{"compound": "HfLi₂MoO₄", "space_group": "P-6m2", "method": "SevenNet-l3i5 (machine-learned potential)", "lowest optical phonon at the zone centre (negative if imaginary) [cm⁻¹]": 27.59}
{"compound": "CdO₆Sn₂Zn", "space_group": "R3", "method": "HSE06@PBE", "computed smallest direct gap [eV]": 3.008}
{"compound": "CsCl-type CsBr", "space_group": "Pm-3m", "method": "PBE+D3(BJ)", "Poisson's ratio (Hill average)": 0.251, "longitudinal speed of sound in a polycrystal [km/s]": 2.443, "transverse speed of sound in a polycrystal [km/s]": 1.410, "elastic Debye temperature [K]": 136.3, "experiment": "Poisson's ratio 0.263 (298 K, adiabatic, Hill average of single-crystal elastic constants, ultrasonic), longitudinal speed of sound 2.491 km/s (CsCl type, single crystal, 286 K, Hill average of single-crystal constants, ultrasonic pulse), transverse speed of sound 1.408 km/s (CsCl type, single crystal, 298 K, Hill average of single-crystal constants, ultrasonic pulse), Debye temperature 123 K (CsCl structure, 298 K, from Debye-Waller factors, X-ray/neutron diffraction or Mossbauer)"}
{"compound": "CaGe₂O₆Sr", "space_group": "P4/mmm", "method": "GGA-PBE", "density [g/cm³]": 5.503, "mean distance to the nearest neighbour [Å]": 2.058, "lattice constant a [Å]": 3.819, "lattice constant c [Å]": 7.633, "mean distance from the Ca site to its 12 nearest neighbours [Å]": 2.676}